We ran HSE06 on a Cl interstitial (Cl$_{\mathrm{i}}$) in α-niobium(IV) oxide (remark: this charge state isn't settled) and found that its shortest Cl–O separation, defect charge +1 is 2.37 angstrom and its shortest Cl–O separation, defect charge -1 is 2.36 angstrom.
We ran DD-RSH-CAM on interstitial Cl in cubic La2O3 [Ia-3] (remark: the guest may have taken a host atom's site) and found that its shortest Cl–O separation, defect charge 0 is 2.53 angstrom and its shortest Cl–La separation, defect charge -1 is 2.62 angstrom.